First-principles data

When FeCoF6 [R-3] is calculated with PBEsol, the K$_{0}$ is 21 GPa.
We ran HSE06 on Au$_{2}$CuSn$_{4}$ [R$\bar{3}$m] (remark: doubtful: the k-mesh, or the interpolation on it, may be too coarse) and found that its average DOS within approximately ±0.2 eV of the Fermi level is 0.356 states/eV per atom.
We ran r2SCAN on Pb$_{2}$Ta [Fddd] (under uniaxial strain of +2% in the [010] direction) and found that its volume is 24.4 Å³ per atom.
When CoFe$_{3}$Ni$_{7}$Pt [Pmmm] is calculated with PBEsol, the lattice parameter a is 3.529 Å, the unit-cell parameter b is 3.572 Å, the lattice parameter c is 10.54 Å, the ρ is 10.40 g/cm3, the ⟨d$_{NN}$⟩ is 2.467 Å and the minimum first-shell distance around Fe is 2.455 Å.
We ran HSE06 on orthorhombic calcium zirconium trioxide [Pnma] and found that its lattice parameter a is 5.763 Å, its unit-cell parameter b is 8.013 Å, its lattice parameter c is 5.582 Å, its ρ is 4.620 g/cm3, its ⟨d$_{NN}$⟩ is 2.142 Å and its minimum first-shell distance around Zr is 2.090 Å. When it is measured, a = 4.02 Å (perovskite, on the paper's own axes) and the density is 4.621 g/cm³ (perovskite type, X-ray cell volume).
We ran SG4 on GeO$_{5}$Sc$_{2}$ [C2/c] (under uniaxial strain of -2% in the [010] direction) and found that its E$_{strained}$ − E$_{unstrained}$ is 2.971 meV/atom and its axial stress under uniaxial loading (tensile positive) is -3.547 GPa.
When Au$_{3}$BiCo$_{2}$In$_{2}$ [Pmm2] is calculated with MS-PBEl, the average DOS within approximately ±0.2 eV of the Fermi level is 0.413 states/eV per atom, the spin polarization around the Fermi energy is -25.41 % and the largest atomic spin magnetic moment is 1.649 μB.
We ran mBJ on Al3N2P [Cmc21] (remark: doubtful) and found that its hole effective mass m$_{h}$* harmonically averaged over directions is 2.041 m0.
When H$_{4}$O$_{2}$SSeSn$_{2}$ [Pc] is calculated with r²SCAN+rVV10, the E$_{form}$ is -0.28 eV atom⁻¹.
When Hg$_{2}$Se$_{4}$Si [I$\bar{4}$2m] is calculated with HSE06, the K$_{0}$ is 31 GPa.
When K$_{3}$MoO$_{4}$ [I$\bar{4}$3m] is calculated with v2-sregTM, the average DOS within approximately ±0.2 eV of the Fermi level is 0.558 states/eV per atom, the spin polarization around the Fermi energy is 99.91 % and the largest atomic spin magnetic moment is 0.715 μB.
We ran MACE-MPA-0 (machine-learned potential) on FeSb2O6 [P-31c] and found that its Hill shear modulus is 77.40 GPa, its polycrystalline Young's modulus (Hill) is 201.1 GPa, its highest Gamma-point phonon wavenumber of the calculated cell is 654.6 cm-1, its total energy with respect to the P$\bar{3}$1m configuration with 67% unlike-atom pairs is 57.33 meV/atom, its Poisson's ratio (Hill) is 0.299 and its polycrystalline longitudinal elastic wave velocity v$_{l}$ is 6.579 km s⁻¹.
When Pb$_{3}$STe$_{2}$ [Immm] (-1.5% biaxial strain parallel to (010)) is calculated with PBEsol (remark: doubtful), the hole effective mass m$_{h}$* harmonically averaged over directions is 0.101 m0.
When LaNbO$_{6}$Pb$_{2}$ [C2/m] is calculated with r2SCAN, the hole effective mass m$_{h}$* harmonically averaged over directions is 0.879 m0.
When MoNb$_{2}$Te$_{6}$ [C2/m] is calculated with r²SCAN+D3(BJ), the volume is 26.6 Å³ per atom.
When Be$_{2}$Cd$_{2}$SSe$_{4}$Zn [Cm] (P1-type order, 50% pairs of dissimilar atoms) is calculated with PBEsol, the total energy with respect to the Cm configuration with 42% unlike-atom pairs is 4.764 meV/atom.